Si2GeC (space group P-4m2) by PBEsol (remark: doubtful: the cell and its end members may not have kept one structure) => energy of mixing from SiGe and SiC in the F-43m structure 405.4 meV/atom